* Ge-doped antipolar orthorhombic Pbca Hf0.5Zr0.5O2 with 25% of the cation sites occupied by Ge, zero stress, one Hf12Zr12Ge8O64 special quasirandom structure (SQS): r²SCAN+rVV10 ECN(O) 2.9, mean bond distance of O to its bonded neighbours 2.042 Å
* reaction IrCl3* + H* → IrCl2* + HCl* on the Ir(111) surface: harmonic transition-state theory on r²SCAN+rVV10//rev-vdW-DF2 (remark: the same calculation in rev-vdW-DF2 missed its lab check on barriers; a bond is so stretched that an adsorbate may be little more than its pieces; only an estimate, as no saddle converged) common logarithm of the rate constant of the back reaction in s⁻¹ per site, at 300 °C and unit coverages 10.6
* Si(100)-(2×1):H with one H per dimer atom, reaction Si-H* + Si2Cl6 → Si-Cl* + SiH(SiCl3)Cl2, 1.18 nm² supercell: r²SCAN+rVV10 final-state (FS) bond length of the new Si–Cl bond 2.08 Å
* splitting of Si(OSiH3)2(CH3)–OSiH3 (a cluster mimicking low-k organosilica) at the Si–O bond by H2SO4 under aqueous conditions, associative route in 1 M pre-associated etchant with 3 extra explicit solvent waters: ωB97M-V/C-PCM//B3LYP-D4 (remark: this method missed its lab check) free energy of activation ΔG_act (25 °C, max. rise from reactants or any prior minimum) 80.1 kJ/mol, log10 of the per-bond transition state theory rate in s⁻¹ at 25 °C with 1 M preformed etchant complex -1.2
* first intermediate in the aqueous cleavage of the Si-H bond of SiHF2-H by HF2⁻, 3 further explicit waters, etchant at 1 mol/L, associative path; at this point: adduct: B3LYP-D4/C-PCM interatomic distance r(Si-H) for the bond to the departing group 1.477 Å
* reaction CH3C(CH)O* + O* → CH3C(C)O* + OH* on the Ni(111) surface: r²SCAN+rVV10//rev-vdW-DF2 (remark: not checked against measurements) ΔrE for separately adsorbed species 0.18 eV
* SiH2N(CH3)2 adsorbed on the (010) surface of NiSi with mixed Ni/Si termination (lattice parameters b < a < c): r²SCAN+rVV10//rev-vdW-DF2 (remark: the same calculation in rev-vdW-DF2 missed its lab check) formation energy referenced to gas-phase CH4, NH3, SiH4 and H2 -0.42 eV
* interstitial hydrogen in amorphous gallium zinc oxide (Ga:Zn = 1:5), average over sites: HSE06 + transition-state theory with r²SCAN prefactors (remark: a learned potential made the glass; not checked against measurements) log10 of the proton hop rate (s⁻¹) to another O, lowest-barrier hop, charge state +1, 100 °C 3.6, log10 of the proton hop rate (s⁻¹) to another O, lowest-barrier hop, charge state +1, 250 °C 6.3, log10 of the proton hop rate (s⁻¹) to another O, lowest-barrier hop, charge state +1, 400 °C 7.8
* amorphous Al2O3 with 7.2 OH per 100 Å² of surface, reaction [C2H3O2]* + Mo(cht)(CO)3 → [C2H3O2]Mo(cht)(CO)2* + CO (Mo(cht)(CO)3 = tricarbonyl(cycloheptatriene)molybdenum) at a full inhibitor layer of acetic acid (bound by AcOH + OH* → C2H3O2* + H2O; 5.4 per nm²), less one molecule per cell,, cell footprint 1.11 nm², gas pressure set to 10 Pa: transition-state theory on r²SCAN+rVV10 (remark: not checked against measurements; one patch of a glass that a learned potential made; the reference layer relaxed to a lower form; the slab has a lower form; with estimated vibrations) Arrhenius activation energy for desorption of the gaseous product at 250 °C 0.20 eV, log10 of the prefactor of desorption of the gaseous product in s⁻¹ at 250 °C 14.4, 250 °C desorption rate constant of the gaseous product, as log10(k/s⁻¹) 12.4
* decomposition of adsorbed SiH2I to adsorbed SiH2 and adsorbed I on the silicon-terminated (10-11) face of hexagonal MoSi2: harmonic transition-state theory on r²SCAN+rVV10//rev-vdW-DF2 (remark: the same calculation in rev-vdW-DF2 missed its lab check on barriers; the surface itself rearranges) base-10 logarithm of the forward reaction rate constant in s⁻¹ at 200 °C 10.5, base-10 logarithm of the forward reaction rate constant in s⁻¹ at 300 °C 10.8, base-10 logarithm of the forward reaction rate constant in s⁻¹ at 400 °C 11.1, common logarithm of the rate constant of the back reaction in s⁻¹ per site, at 300 °C and unit coverages 5.2
* gas-phase dissociative electron attachment e⁻ + 1,3-C4H6 → CH2CHCCH2⁻ + H, parent molecule: 1,3-butadiene: ωB97M-V//ωB97X-D3(BJ) (remark: not checked against measurements) thermodynamic threshold energy at 0 K 3.50 eV
* isolated neutral Br–Ru diatomic system, zero of energy at infinitely separated atoms, lowest electronic state obtained: scalar-relativistic MP2 (remark: not checked against measurements) E_int at R = 1.6 Å 8.174 eV, E_int at R = 1.8 Å 0.663 eV, E_int at R = 2 Å -2.240 eV, E_int at R = 2.2 Å -3.170 eV
* gas-phase reaction Sn(OEt)4 + NH3 → Sn(NH2)(OEt)3 + EtOH: ωB97M-V//PBE0-D3(BJ) (remark: not checked against measurements; the saddle lies below the separated products; the barrier from the reactants' complex may be much higher) single-step enthalpy of the transition state relative to separated reactants at 298 K 7.2 kJ/mol, single-step Gibbs energy of the transition state relative to separated reactants at 298 K and 1 bar 56 kJ/mol, single-step Gibbs energy of the transition state relative to separated reactants at 500 K and 1 bar 87 kJ/mol, single-step Gibbs energy of the transition state relative to separated reactants at 700 K and 1 bar 118 kJ/mol
* the gas-phase reaction HfI4 + SiH3NHSiH3 → Hf(N(SiH3)2)I3 + HI, second reactant: a molecular model of an imide bridge; surface modeled: silicon nitride: ωB97X-D3(BJ) length of the reacting Hf–I bond in the first reactant 2.64 Å, first-reactant Mayer bond order for the Hf–I bond that undergoes reaction 1.26, first reactant's Hirshfeld charge on hafnium 0.39 e, reacting H-N bond distance in reactant 2 1.01 Å, Mayer bond order of the second reactant's reacting hydrogen–nitrogen bond 0.91
* attack of aqueous HF that severs the Zn–O bond of Zn(OH)(H2O)2–OGa(OH)2(H2O) (a molecular model of indium, gallium, zinc or tin oxides such as IGZO or ITO), explicit solvation by 3 further H2O, 1 mol dm⁻³ etchant, mechanism in which the metal first coordinates the new ligand: r²SCAN-D4/SMD//B3LYP-D4 (remark: this method missed its lab check; the metal has fewer neighbors than in many solids, so may react far more easily than its film; the metal may hold too few waters; ωB97M-V's barriers on metals are below measured ones; forms with a further bridge, which can be much lower, were left out) free energy of activation ΔG_act (25 °C, max. rise from reactants or any prior minimum) 23.9 kJ/mol, log10 of the pseudo-first-order Eyring rate constant per bond in s⁻¹ at 25 °C and 1 mol/L etchant 8.6
* the aqueous oxidation of the Ge-Ge bond of GeH(GeH3)(OH)-GeH3 (a cluster model of germanium) by H2O2, 3 further explicit waters, etchant at 1 mol/L, multistep oxidation: ωB97M-V/C-PCM//B3LYP-D4 (remark: this method missed its lab check; the change with temperature is unreliable; ωB97M-V's barriers for Ge and SiGe are far above those from measured etch rates) log10 of the pseudo-first-order Eyring rate constant per bond in s⁻¹ at 80 °C and 1 mol/L etchant -11.3
* HfO2/SiO2 on Si(001) (model 2), model's 3 O atoms bonded to one Hf and one Si in the amorphous HfO2 in a stack: PBEsol on HSE06 geometries (remark: atoms' shifts narrowly missed their lab check; one small model of the interface; includes this model's interface dipole) site-averaged O 1s core-level binding-energy shift (initial-state approximation, referenced to the mean inside the amorphous SiO2 layer on the upper face of the channel) -0.96 eV, lowest initial-state O 1s XPS shift from the average binding energy inside the amorphous SiO2 on the top side of the channel -1.29 eV, maximum initial-state O 1s core-level shift relative to the mean line inside the amorphous SiO2 on the upper face of the channel -0.71 eV
* isolated neutral Cu–Sb diatomic system, lowest-energy electronic solution found, classical scattering integral over the repulsive part of the pair potential, energy as ECM: scalar-relativistic Hartree-Fock (remark: not checked against measurements) transport cross-section σtr at E = 100 eV 4.40 Å², transport cross-section σtr at E = 300 eV 2.84 Å², transport cross-section σtr at E = 1000 eV 1.55 Å², transport cross-section σtr at E = 3000 eV 0.817 Å²
* Σ3 (112)[1-10] symmetric tilt grain boundary of CsCl-structured NiAl with substitutional Mg on Al sites, segregant areal density 1.24 nm^-2: RPBE (remark: not checked against measurements) ΔE_seg, most stable site, referenced to the like site in bulk NiAl (negative for binding) -0.08 eV
* the gas-phase reaction Zr(N(CH3)2)4 + cyclo[NHSiH2NHSiH2] → Zr(NHSiH2NHSiH2N(CH3)2)(N(CH3)2)3, second reactant: a molecular model of a silazane ring of two Si; surface modeled: silicon nitride: transition-state theory with Eckart tunneling on ωB97M-V//ωB97X-D3(BJ) (remark: not checked against measurements; a structure keeps a stray imaginary mode; overstated, as the saddle lies below the reactants) log10 k at 100 °C (high-pressure limit, k in cm³ molecule⁻¹ s⁻¹) -9.6, log10 k at 200 °C (high-pressure limit, k in cm³ molecule⁻¹ s⁻¹) -9.8, log10 k at 300 °C (high-pressure limit, k in cm³ molecule⁻¹ s⁻¹) -10.7, log10 k at 400 °C (high-pressure limit, k in cm³ molecule⁻¹ s⁻¹) -11.5
* Mo(110) surface with a 1/2 ML (2×1) oxygen overlayer in threefold sites, Si atom (bonded to O and 3 C) of intact adsorbed SiMe3(OMe), areal coverage of 0.89 per square nanometer: r²SCAN ΔSCF on r²SCAN+rVV10 geometries (remark: not checked against measurements; at best metastable, as a reacted form is lower; the hole is probably overscreened in this small cell) core-level Si 2p3/2 binding-energy shift (relative to Si bonded to O and 3 C in gaseous SiMe3(OMe), after adding the adsorbate-free surface's work function) 0.15 eV, final-state (screening) part of the Si 2p3/2 shift (relative to Si bonded to O and 3 C in gaseous SiMe3(OMe), after adding the adsorbate-free surface's work function) -1.58 eV
* F-terminated Si0.5Ge0.5(100)-(2×1) surface with one F per dimer atom, etch step (*Ge)(*Si)SiF2 + F2(g) → (*Si)SiF3 + *GeF (F2 breaking the Si-Ge back bond; once the site has reacted with 1 F2), Si site starting with two Si–F bonds (1.59, 1.59 Å), one Si–Si bond (2.34 Å) and one Si–Ge bond (2.38 Å), 1.22 nm² periodic cell: r²SCAN+rVV10 (remark: one random arrangement of the alloy) d_Si-F (new bond, product) 1.62 Å, d_Ge-F (new bond, product) 1.86 Å
* monolayer of HfS2 atop a polar Ga2S3 monolayer isostructural with α-In2Se3, 1×1-on-1×1 interface, polar layer strained to the common lattice, its dipole oriented away from the HfS2 adjoining its hexacoordinate side: HSE06-D3(BJ) on r²SCAN+rVV10 geometries (remark: not checked against measurements) change in electrostatic potential from the vacuum below to the vacuum above -1.608 V
* low-density amorphous InGaZnO4 (4.75 g/cm³), Zn atom (bonded to 4 O; 3.88 Å from the defect) at interstitial H (charge +1; as a hydroxyl; nearest metals Ga at 2.4 Å, Ga at 2.6 Å, Zn at 2.7 Å, Zn at 2.9 Å and In at 3.2 Å): DFT (r2SCAN) (remark: not checked against measurements; a learned potential made the glass; without the cell's charged background, about 0.2 eV higher per unit of positive charge; with the core hole its sign may differ) initial-state Zn 1s binding energy relative to the average for zinc in the defect-free film -0.41 eV, initial-state Zn 1s core-level binding energy shift relative to the same atom in the defect-free structure 0.10 eV
* W(110) (clean surface), HfCl4 adsorbed on a full inhibitor layer of butanoic acid (bound by nPrCOOH → C4H7O* + O* + ½ H2; 4.0 per nm²), less one molecule per cell,, 1.48 nm² supercell: rev-vdW-DF2//r²SCAN+rVV10 (remark: not checked against measurements) E_ads of the molecule (negative = bound) -1.71 eV
* reaction 3 MoO2Cl2(g) + 5 Si2Cl6(g) + 6 H2(g) → Mo3Si(s) + 9 SiCl4(g) + 6 H2O(g): optB88-vdW//rev-vdW-DF2 (remark: this method missed its lab check, putting depositions too far uphill) ΔE_rxn (electronic) -3.42 eV, reaction free energy ΔG(T = 200 °C, pi = 1 bar for each gas) -2.90 eV, reaction free energy ΔG(T = 300 °C, pi = 1 bar for each gas) -2.98 eV, reaction free energy ΔG(T = 400 °C, pi = 1 bar for each gas) -3.03 eV
* HI* + O* → OH* + I* on an Si-terminated TaSi2(10-12) slab: harmonic transition-state theory on r²SCAN+rVV10//rev-vdW-DF2 (remark: the same calculation in rev-vdW-DF2 missed its lab check on barriers; the surface itself rearranges) log10 of the forward rate constant in site⁻¹ s⁻¹ at 200 °C and unit coverages 11.5, log10 of the forward rate constant in site⁻¹ s⁻¹ at 300 °C and unit coverages 11.7, log10 of the forward rate constant in site⁻¹ s⁻¹ at 400 °C and unit coverages 11.8, common logarithm of the rate constant of the back reaction in s⁻¹ per site, at 300 °C and unit coverages 3.7
* freestanding (001)-oriented tetragonal HfO2 (P42/nmc) thin film with a thickness of 2 cation layers, indexed in a 3.6 × 3.6 × 5.2 Å basis, double-sided H2O adsorption, 2 per side per 25 Å² cell: HSE06 on r²SCAN+rVV10 geometries (remark: not checked against measurements) bulk energy of the parent phase with respect to monoclinic P21/c bulk 154.7 meV per cation
* gaseous AsHI, name: hydridoiodoarsenic: ωB97M-V//ωB97X-D3(BJ) (remark: not checked against measurements; probably a little low, as the bonds to iodine come out too short) electron affinity (vertical) 1.60 eV, E(neutral) − E(anion) at the anion's equilibrium geometry 1.76 eV
* the aqueous half-reaction [SnF(OH)4(H2O)]⁻ + 2 H⁺ + 2 e⁻ ⇌ [SnF(OH)2]⁻ + 3 H2O: ωB97M-V/SMD//B3LYP-D4 with no outer waters (remark: this method missed its lab check; the method's mean absolute error on like measurements is 0.49 V) standard electrode potential vs SHE 0.26 V
* Au in Fm-3m, interstitial S atom: PBEsol + defect scattering theory Δρ0/c in the dilute limit 9.64 μΩ cm per at.%
* one W atom on free-standing pristine monolayer h-BN, at 2% biaxial tension: HSE06+rVV10 on r²SCAN+rVV10 geometries (remark: the same calculation in r2SCAN+rVV10 missed its lab check) E_sheet + E_free atom − E_sheet+atom at the most stable site 0.36 eV